SrMnO3 (space group Pm-3m) by r²SCAN+U+rVV10 -> maximum local magnetic moment 2.49 μ_B, net magnetization 0.00 T, energy of the lowest non-ferromagnetic order relative to the ferromagnetic state -80 meV per magnetic atom; vs measured: ordered moment 2.6 μB (cubic, for Mn, 77 K)
AsCsS2 (space group P2_1/c) by DFT (r2SCAN) -> theoretical density 3.14 g/cc, E_compound − E_competing phases 46 meV atom⁻¹, atomisation energy per atom 3.12 eV atom⁻¹
hafnium cobalt rhodium arsenide (Hf3CoRh2As3) (space group P3m1) by DFT (r2SCAN) -> E_form -0.97 eV atom⁻¹
BaO (space group P4/nmm) by DFT (r2SCAN) -> E_form -2.65 eV atom⁻¹; vs measured: BaO (NaCl type, Fm-3m): formation enthalpy -553.5 kJ/mol (298 K)
ErMoB4 (space group Cmmm) by DFT-PBE (remark: 4f moments left out) -> net magnetic moment μ 0.00 μ_B/atom
strontium aluminum nitride (Sr3Al2N4) (space group Pnna) by hybrid DFT (HSE06) -> net magnetic moment μ 0.00 μ_B/atom
half-Heusler IrSnTa by LAK -> calculated LAK direct–fundamental gap difference 0.77 eV
sodium hafnium selenide (Na2HfSe3) (space group C2/m) by hybrid DFT (HSE06) -> calculated smallest direct band-gap energy E_g,dir 2.56 eV